HSE predicts that cubic Ba2 O6 Sn1 Zr1 in Fm-3m, No. 225 has a ΔEf of -2.86 eV per atom.